Computed values

We ran PET-OMat-S (machine-learned potential) on Sn$_{4}$Cu$_{2}$In in R-3m and found that its lowest optical phonon at the zone centre (negative if imaginary) is 42.33 cm⁻¹. When Cs4Na2SbP in P-6m2 is calculated with r²SCAN (remark: doubtful), the hole mass (harmonic mean over directions) is 2.688 m_e. When Sn$_{5}$GaMg$_{4}$ in P4/mmm is calculated with optB88-vdW, the density of states within about 0.2 eV of the Fermi level is 0.414 states/eV per atom. We ran TPSSh on S in C2/c (biaxially strained by -1.5% in the (100) plane) and found that its computed smallest direct gap is 3.274 eV.